Calculations on hexagonal Ni3In (-2.4% uniaxial strain along [1-100]) with PET-OMat-S (machine-learned potential) yield a frequency of the lowest Γ-point optical mode (negative values denote imaginary frequencies) of 81.19 cm-1. Calculations on CsYO2 [No. 194] with DFT (PBEsol) yield a frequency of the lowest Γ-point optical mode (negative values denote imaginary frequencies) of 45.05 cm-1, a Tr(κL)/3 at 300 K of 7.281 W m⁻¹ K⁻¹, a lattice thermal conductivity perpendicular to the c axis at 300 K of 8.013 W m⁻¹ K⁻¹, a c-axis lattice thermal conductivity at 300 K of 5.817 W m⁻¹ K⁻¹ and a directionally averaged lattice thermal conductivity at 300 K without isotope scattering of 7.282 W m⁻¹ K⁻¹. Calculations on CdZn3S4 [No. 160] with DFT (PBEsol) yield a frequency of the lowest Γ-point optical mode (negative values denote imaginary frequencies) of 41.24 cm-1, an ε∞ (isotropic average) of 6.168, a long-wavelength index of refraction (isotropic average) of 2.484 and a signed birefringence (nε − nω) of 0.042. Calculations on TaIr5 [No. 65] (-0.75% biaxial strain in the (001) plane) with DFT (PBEsol) yield a frequency of the lowest Γ-point optical mode (negative values denote imaginary frequencies) of 120.6 cm-1. With HSE06 hybrid DFT, we obtain for Nb4CuGa [No. 97] a frequency of the lowest Γ-point optical mode (negative values denote imaginary frequencies) of 99.46 cm-1. With r2SCAN meta-GGA, we obtain for NaAlVO4 [No. 82] a frequency of the lowest Γ-point optical mode (negative values denote imaginary frequencies) of 126.3 cm-1. Calculations on zinc(II) oxide (ZnO) [No. 156] (+2.4% biaxial strain in the (0001) plane) with r2SCAN meta-GGA yield a frequency of the lowest Γ-point optical mode (negative values denote imaginary frequencies) of 59.92 cm-1. With r2SCAN meta-GGA, we obtain for CaPd2Pt2Ag [No. 44] a frequency of the lowest Γ-point optical mode (negative values denote imaginary frequencies) of 61.58 cm-1. With DFT (PBEsol), we obtain for YCoF6 [No. 148] (on the lattice of InCoF6) a frequency of the lowest Γ-point optical mode (negative values denote imaginary frequencies) of 119.2 cm-1. With r2SCAN meta-GGA, we obtain for CsSrBiBr6 [P312] (+0.8% biaxial strain in the (11-20) plane) a frequency of the lowest Γ-point optical mode (negative values denote imaginary frequencies) of 15.10 cm-1, an ε∞ (isotropic average) of 2.874 and a long-wavelength index of refraction (isotropic average) of 1.695. Calculations on Sr2MgZn [No. 123] with r2SCAN meta-GGA yield a frequency of the lowest Γ-point optical mode (negative values denote imaginary frequencies) of 78.18 cm-1. Calculations on Hg4SSeTe2 [No. 121] (-1.2% uniaxial strain along [110]) with DFT (PBEsol) yield a frequency of the lowest Γ-point optical mode (negative values denote imaginary frequencies) of 16.79 cm-1. With HSE06 hybrid DFT, we obtain for Cd3Zn3S2Se4 [No. 156] a frequency of the lowest Γ-point optical mode (negative values denote imaginary frequencies) of 26.03 cm-1. Calculations on K2Ag2TiS4 [No. 21] with DFT (PBEsol) yield a frequency of the lowest Γ-point optical mode (negative values denote imaginary frequencies) of 32.90 cm-1, an ε∞ (isotropic average) of 5.153 and a long-wavelength index of refraction (isotropic average) of 2.270. Calculations on CaRhAlSi2 [No. 119] with DFT (PBEsol) yield a frequency of the lowest Γ-point optical mode (negative values denote imaginary frequencies) of 140.0 cm-1. Calculations on YLuCuO2 [No. 107] with DFT (PBEsol) yield a frequency of the lowest Γ-point optical mode (negative values denote imaginary frequencies) of 66.80 cm-1. With DFT-LDA, we obtain for Bi4Se2S [R-3m] (at 3 GPa) a frequency of the lowest Γ-point optical mode (negative values denote imaginary frequencies) of 37.11 cm-1. With BEEF-vdW, we obtain for Co2PtNiAl2 [No. 99] a frequency of the lowest Γ-point optical mode (negative values denote imaginary frequencies) of 105.6 cm-1. Calculations on Ga2AlAs3 [No. 119] (at 0.5 GPa) with r2SCAN meta-GGA yield a frequency of the lowest Γ-point optical mode (negative values denote imaginary frequencies) of 73.60 cm-1, a Tr(κL)/3 at 300 K of 36.92 W m⁻¹ K⁻¹, a lattice thermal conductivity perpendicular to the c axis at 300 K of 40.14 W m⁻¹ K⁻¹ and a directionally averaged lattice thermal conductivity at 300 K without isotope scattering of 37.58 W m⁻¹ K⁻¹. With DFT (PBEsol), we obtain for SiGe [No. 156] (+4.5% biaxial strain in the (0001) plane) a frequency of the lowest Γ-point optical mode (negative values denote imaginary frequencies) of 55.87 cm-1. Calculations on YAl2Ge2 [No. 164] with HSE06 hybrid DFT yield a frequency of the lowest Γ-point optical mode (negative values denote imaginary frequencies) of 115.3 cm-1. Calculations on ZrAuAl2 [P4/mmm] with HSE06 hybrid DFT yield a frequency of the lowest Γ-point optical mode (negative values denote imaginary frequencies) of 87.87 cm-1. With r2SCAN meta-GGA, we obtain for CsI2 [C2/m] (+2% biaxial strain in the (100) plane, other dimensions held) a frequency of the lowest Γ-point optical mode (negative values denote imaginary frequencies) of 12.25 cm-1, an ε∞ (isotropic average) of 3.848 and a long-wavelength index of refraction (isotropic average) of 1.962. With r2SCAN meta-GGA, we obtain for ZrSnO4 [I41md] a frequency of the lowest Γ-point optical mode (negative values denote imaginary frequencies) of 74.21 cm-1. With PET-OMat-S (machine-learned potential), we obtain for Y3Au2Ga [No. 123] a frequency of the lowest Γ-point optical mode (negative values denote imaginary frequencies) of 45.97 cm-1. Calculations on MgZnAl [No. 74] with PET-OMAD-S (machine-learned potential) yield a frequency of the lowest Γ-point optical mode (negative values denote imaginary frequencies) of 72.15 cm-1. With PET-OMat-S (machine-learned potential), we obtain for CoNiGeSi [Pmn21] a frequency of the lowest Γ-point optical mode (negative values denote imaginary frequencies) of 125.0 cm-1. With DFT-LDA, we obtain for t-hafnia (+1.8% shear strain between [001] and [110]) a frequency of the lowest Γ-point optical mode (negative values denote imaginary frequencies) of 103.6 cm-1. Calculations on ZnIn2SnAs4 [I-42m] with r2SCAN meta-GGA yield a frequency of the lowest Γ-point optical mode (negative values denote imaginary frequencies) of 58.98 cm-1, a Tr(κL)/3 at 300 K of 16.62 W m⁻¹ K⁻¹, a lattice thermal conductivity perpendicular to the c axis at 300 K of 16.42 W m⁻¹ K⁻¹, a c-axis lattice thermal conductivity at 300 K of 17.02 W m⁻¹ K⁻¹ and a directionally averaged lattice thermal conductivity at 300 K without isotope scattering of 16.81 W m⁻¹ K⁻¹. With r2SCAN meta-GGA, we obtain for HfPt8 [No. 139] a frequency of the lowest Γ-point optical mode (negative values denote imaginary frequencies) of 89.35 cm-1. With PET-OMAD-S (machine-learned potential), we obtain for Hg3SbS4 [P-43m] a frequency of the lowest Γ-point optical mode (negative values denote imaginary frequencies) of -37.49 cm-1. Calculations on TaPt [No. 51] (-2% uniaxial strain along [001]) with EAM (force field) (remark: doubtful: it relaxed to a cell whose proportions differ from the given one's by over 8%) yield a frequency of the lowest Γ-point optical mode (negative values denote imaginary frequencies) of -73.87 cm-1.